Simulation summary

Crystal & Symmetry & Method & Calculated electronic band gap [eV] \\
\hline
C$_2$H$_9$P$_2$O$_6$N & P$\bar{1}$, No. 2 & hybrid DFT (HSE06) & 7.53 \\